a-InGaZnO (In:Ga:Zn = 2:1:3), O atom (bonded to 1 In, 1 Ga and 1 Zn at 1.81 to 2.09 Å), defect-free, quenched sample 5
functional: r2SCAN
remark: such values missed their lab check; a learned potential made the glass
quadrupole coupling C_Q of ¹⁷O: 4.25 MHz
field-gradient asymmetry η: 0.73